Simulation summary

Compound, Space group, System, Method, Remark, Binding energy of the solute–vacancy pair (positive values mean binding) [eV]
ZrN, "Fm-3m, cubic", "Pt diffusion via vacancies, on the N sublattice, in a pair with one N vacancy", optB86b-vdW on r²SCAN geometries, not checked against measurements, 0.03
RuAl, "Pm-3m, cubic", "Co diffusion via vacancies, on the Ru sublattice, in a pair with one Ru vacancy", optB86b-vdW on r²SCAN geometries, not checked against measurements, 0.00
HfN, "Fm-3m, cubic", "Ag diffusion via vacancies, on the Hf sublattice, in a pair with one Hf vacancy", RPBE on r²SCAN geometries, not checked against measurements, 0.02
Ti2N, "P42/mnm, tetragonal", "Al diffusion via vacancies, on the Ti sublattice, in a pair with one Ti vacancy", optB86b-vdW on r²SCAN geometries, not checked against measurements, 0.29